Calculated properties

At the r2SCAN+SOC level, a neutral C-on-Ge antisite (site 3 of 6) in Ge6Si5C3 (space group Cm) (28-atom cell, from the pure elements) (remark: doubtful: it includes the strain energy of another functional's geometry) shows an E<sub>f</sub> of 1.5 eV.

At the r2SCAN+rVV10 level, a neutral vacant carbon site (next to 1 Ta and 5 Ti) in tetragonal Ti<sub>4</sub>TaC<sub>5</sub> (space group I4/m, tetragonal) (30-atom cell, μ<sub>i</sub> = μ<sub>i</sub>(pure element)) shows an E<sub>f</sub> of 1.0 eV.

At the OFR2 level, a neutral C-on-Cl antisite in RbNiC2N2Cl (space group I4/mmm) (28-atom cell, from the pure elements) (remark: doubtful: it includes the strain energy of another functional's geometry) shows an E<sub>f</sub> of 7.3 eV.

At the HSE06 hybrid DFT level, a neutral vacant lanthanum site in tetragonal Rh<sub>4</sub>ZrLa<sub>2</sub>Sb<sub>3</sub> (space group P-4m2, tetragonal) (30-atom cell, μ<sub>i</sub> = μ<sub>i</sub>(pure element)) (remark: doubtful: it includes the strain energy of another functional's geometry) shows an E<sub>f</sub> of 4.2 eV.

According to GGA-PBEsol, a neutral vacant platinum site (site 2 of 4) in tetragonal Pt<sub>9</sub>Hf<sub>2</sub>Sb (space group P4/mmm, tetragonal) (24-atom cell, μ<sub>i</sub> = μ<sub>i</sub>(pure element)) has an E<sub>f</sub> of 2.2 eV.

At the vdW-DF2 level, neutral antisite selenium on the tungsten sublattice in hexagonal MoWSe<sub>3</sub>Te (space group P-6m2, hexagonal) (48-atom cell, μ<sub>i</sub> = μ<sub>i</sub>(pure element)) (remark: doubtful: it includes the strain energy of another functional's geometry) shows an E<sub>f</sub> of 4.9 eV.

At the PET-OMat-S (machine-learned potential) level, a neutral titanium self-interstitial in hexagonal InZnTi<sub>4</sub>N<sub>2</sub> (space group P-6m2, hexagonal) (32-atom cell, μ<sub>i</sub> = μ<sub>i</sub>(pure element)) shows an E<sub>f</sub> of 0.9 eV.

At the r2SCAN+SOC level, a neutral Hf vacancy in Hf6NO (space group R-3) (32-atom cell, from the pure elements) (remark: doubtful: it includes the strain energy of another functional's geometry) shows an E<sub>f</sub> of 3.6 eV.

According to MACE-MPA-0 (machine-learned potential), neutral antisite cobalt on the molybdenum sublattice in tetragonal NiCoMo<sub>2</sub> (space group I4/mmm, tetragonal) (32-atom cell, μ<sub>i</sub> = μ<sub>i</sub>(pure element)) has an E<sub>f</sub> of 0.2 eV.

At the r2SCAN+D3(BJ) level, neutral oxygen in an interstitial position in tetragonal GaIr<sub>2</sub>Ca<sub>2</sub>Si (space group P4mm, tetragonal) (24-atom cell, μ<sub>i</sub> = μ<sub>i</sub>(pure element)) shows an E<sub>f</sub> of -4.9 eV.

According to GGA-PBEsol, neutral antisite manganese on the hafnium sublattice in rhombohedral FeMn<sub>3</sub>Hf<sub>2</sub> (space group R-3m, rhombohedral) (24-atom cell, μ<sub>i</sub> = μ<sub>i</sub>(pure element)) has an E<sub>f</sub> of 1.4 eV.

According to r2SCAN+rVV10, a neutral vacant antimony site in hexagonal MnZr<sub>3</sub>Sc<sub>3</sub>Sb<sub>2</sub> (space group P-62m, hexagonal) (27-atom cell, μ<sub>i</sub> = μ<sub>i</sub>(pure element)) (remark: doubtful: it includes the strain energy of another functional's geometry) has an E<sub>f</sub> of 4.0 eV.

According to PET-OMat-S (machine-learned potential), a neutral vacant yttrium site in cubic Rh<sub>7</sub>Y (space group Fm-3m, cubic) (in the yttrium-rich limit, using a cell of 32 atoms) has an E<sub>f</sub> of 3.3 eV.

According to BEEF-vdW, a neutral vacant scandium site (next to 4 Ga and 4 Zn) in tetragonal GaZn<sub>2</sub>Sc<sub>3</sub> (space group P4/mmm, tetragonal) (24-atom cell, μ<sub>i</sub> = μ<sub>i</sub>(pure element)) (remark: doubtful: it includes the strain energy of another functional's geometry) has an E<sub>f</sub> of 1.8 eV.

At the r2SCAN meta-GGA level, a neutral N vacancy in CsCdN3O6 (space group R3) (33-atom cell, from the pure elements) shows an E<sub>f</sub> of 1.3 eV.

According to SevenNet-0 (machine-learned potential), a neutral vacant hafnium site (site 2 of 2) in monoclinic Hf<sub>3</sub>GeO<sub>8</sub> (space group P2/m, monoclinic) (24-atom cell, μ<sub>i</sub> = μ<sub>i</sub>(pure element)) has an E<sub>f</sub> of 15.5 eV.

At the r2SCAN+rVV10 level, a neutral nitrogen self-interstitial in monoclinic Al<sub>3</sub>In<sub>2</sub>Sc<sub>3</sub>N<sub>8</sub> (space group P2/m, monoclinic) (32-atom cell, μ<sub>i</sub> = μ<sub>i</sub>(pure element)) shows an E<sub>f</sub> of 3.7 eV.

According to rev-vdW-DF2, a neutral bismuth self-interstitial in rhombohedral Bi<sub>8</sub>Pd<sub>3</sub>Pt (space group R-3, rhombohedral) (24-atom cell, μ<sub>i</sub> = μ<sub>i</sub>(pure element)) (remark: doubtful: it includes the strain energy of another functional's geometry) has an E<sub>f</sub> of 2.4 eV.

At the SevenNet-0 (machine-learned potential) level, a neutral vacant lanthanum site (14-fold site) in tetragonal SnGa<sub>2</sub>La<sub>5</sub> (space group I4/mcm, tetragonal) (32-atom cell, μ<sub>i</sub> = μ<sub>i</sub>(pure element)) shows an E<sub>f</sub> of 1.0 eV.

According to r2SCAN+rVV10, a neutral vacant aluminum site (site 1 of 3) in monoclinic Al<sub>3</sub>Ga<sub>3</sub>In<sub>2</sub>P<sub>8</sub> (space group Pm, monoclinic) (32-atom cell, μ<sub>i</sub> = μ<sub>i</sub>(pure element)) has an E<sub>f</sub> of 5.1 eV.

According to r2SCAN meta-GGA, a neutral Au-on-Cu antisite in MnAu5Cu2 (space group Pbam) (32-atom cell, from the pure elements) has an E<sub>f</sub> of 0.1 eV.

According to GGA-PBEsol, neutral antisite cobalt on the rhodium sublattice (next to 6 La and 1 Pt) in rhombohedral PtCoRh<sub>2</sub>La<sub>6</sub> (space group R3, rhombohedral) (30-atom cell, μ<sub>i</sub> = μ<sub>i</sub>(pure element)) has an E<sub>f</sub> of 1.3 eV.

At the PET-MAD-S 1.6 (machine-learned potential) level, a neutral Au-on-Cu antisite in Au4Cu (space group C2/m) (30-atom cell, Au-rich) (remark: doubtful: it relaxed to a cell whose proportions differ from the given one's by over 8%) shows an E<sub>f</sub> of 0.0 eV.

According to SevenNet-0 (machine-learned potential), a neutral Zr-on-Nb antisite (site 1 of 2) in ZrNb3C4 (space group R-3m) (32-atom cell, from the pure elements) has an E<sub>f</sub> of -0.7 eV.

According to r2SCAN+SOC, neutral hydrogen in an interstitial position in triclinic Rh<sub>2</sub>BaSi<sub>9</sub> (space group P-1, triclinic) (48-atom cell, μ<sub>i</sub> = μ<sub>i</sub>(pure element)) (remark: doubtful: it includes the strain energy of another functional's geometry) has an E<sub>f</sub> of 0.6 eV.

At the DFT-LDA level, neutral antisite silicon on the germanium sublattice (site 6 of 7) in monoclinic Ge<sub>7</sub>Si (space group Pm, monoclinic) (in the silicon-rich limit, using a cell of 32 atoms) (remark: doubtful: it includes the strain energy of another functional's geometry) shows an E<sub>f</sub> of 0.1 eV.

At the GGA-PBEsol level, a neutral vacant gallium site (site 1 of 5) in monoclinic AlGa<sub>5</sub>N<sub>6</sub> (space group Pm, monoclinic) (24-atom cell, μ<sub>i</sub> = μ<sub>i</sub>(pure element)) shows an E<sub>f</sub> of 7.4 eV.

At the PET-OMAD-S (machine-learned potential) level, a neutral sulfur self-interstitial in trigonal Mo<sub>3</sub>TaSSe<sub>7</sub> (space group P3m1, trigonal) (36-atom cell, μ<sub>i</sub> = μ<sub>i</sub>(pure element)) (remark: doubtful: it includes the strain energy of another functional's geometry) shows an E<sub>f</sub> of 1.2 eV.

At the GGA-PBEsol level, a neutral vacant copper site in rhombohedral GaZn<sub>2</sub>CuSe<sub>4</sub> (space group R3m, rhombohedral) (32-atom cell, μ<sub>i</sub> = μ<sub>i</sub>(pure element)) shows an E<sub>f</sub> of 0.6 eV.

According to r2SCAN meta-GGA, a neutral vacant tin site in trigonal SnTe (space group P-3m1, trigonal) (in the tellurium-rich limit, using a cell of 36 atoms) has an E<sub>f</sub> of -0.8 eV.

At the HSE06 hybrid DFT level, a neutral vacant titanium site in trigonal MoV<sub>2</sub>TiN<sub>4</sub> (space group P3m1, trigonal) (32-atom cell, μ<sub>i</sub> = μ<sub>i</sub>(pure element)) (remark: doubtful: it includes the strain energy of another functional's geometry) shows an E<sub>f</sub> of 2.9 eV.

At the GGA-PBEsol level, a neutral vacant francium site in rhombohedral Be<sub>2</sub>FrBO<sub>3</sub>F<sub>2</sub> (space group R32, rhombohedral) (36-atom cell, μ<sub>i</sub> = μ<sub>i</sub>(pure element)) shows an E<sub>f</sub> of 6.0 eV.